Calculated properties

Formula & Symmetry & System & Method & MLIP-BTE fraction of phonon thermal conductivity arising from intermode tunneling at 200 K [%] & MLIP-BTE ratio of four-phonon to total scattering for heat-conducting modes at T = 200 K [%] & κ-weighted median phonon MFP (MLIP, BTE, 200 K) [nm] \\
\hline
YAg2BiSe4 & R-3m & temperature: 200 & Boltzmann equation in PET-MAD, on a structure that the potential relaxed and DFT didn't & 35 & 17 & 2.2 \\